* TlBrF in P4/mbm: DFT-HSE06 theoretical band gap 2.3 eV